Formula & Case & Method & Remark & Result \\
\hline
polar o-phase (Pca21) Hf0.5Zr0.5O2 (111) film with 5 layers of metal ions and vacuum on both sides & polar axis c, Hf and Zr in alternate planes, with 1 × (O²⁻ added on the positive face and O²⁻ taken off on the negative face) per 45 Å² cell & r²SCAN+rVV10 & not checked against measurements; the k-mesh can miss a band edge & ionization energy at the positive polar face 6.16 eV; IP on the negative side of the polarization 5.89 eV; electron affinity (positive polarization face) 2.30 eV; computed energy band gap (counting any surface states) 3.9 eV \\
freestanding ZrO2 membrane with (001) faces and 6 cation layers, derived from the antipolar orthorhombic Pbca polymorph & indexed on a 10.1 × 5.3 × 5.1 Å cell, with 2 HF taken up on each face per 53 Å² cell & one-shot HSE06 on r²SCAN+rVV10 orbitals and geometries & not checked against measurements; sensitive to the arrangement of H; the k-mesh can miss a band edge & mean ionization potential (IP) of the top and bottom surfaces 8.09 eV; electron affinity χ (two-surface average) 2.40 eV; computed energy band gap (counting any surface states) 5.7 eV \\